{"compound": "Mo2CGe", "space_group": "P63/mmc", "method": "PBEsol", "density [g/cm³]": 8.809, "mean distance to the nearest neighbour [Å]": 2.257, "lattice constant a [Å]": 3.102, "lattice constant c [Å]": 12.51, "mean distance from the Mo site to its 3 nearest neighbours [Å]": 2.113}
{"compound": "PtCu3", "space_group": "Pmmm", "method": "PBEsol", "density of states within about 0.2 eV of the Fermi level [states/eV per atom]": 0.354, "mean Fermi velocity [10⁵ m/s]": 6.682, "Drude plasma energy (mean over directions) [eV]": 6.311, "resistivity times mean free path, ρλ (mean over directions) [10⁻¹⁶ Ω m²]": 9.517}